Simulation summary

Compound & Symmetry & System & Method & Remark & Result \\
\hline
(10$\bar{1}$0) hexagonal HgLaPd surface & P$\bar{6}$2m, hexagonal & t$_{film}$ = 6.7 Å & HSE06 & doubtful & N(E) within ~0.2 eV of E$_F$ 0.575 states/eV per atom \\
triclinic BH$_3$Na & P$\bar{1}$, triclinic & K$_{Na}$ defect, 1 out of 12 & r2SCAN & - & lattice parameter a 4.475 Å; b-axis length 4.855 Å; unit-cell parameter c 5.549 Å; mean distance between the dopant and its 5 nearest neighbours 2.541 Å; relative change in volume per atom 3.093 % \\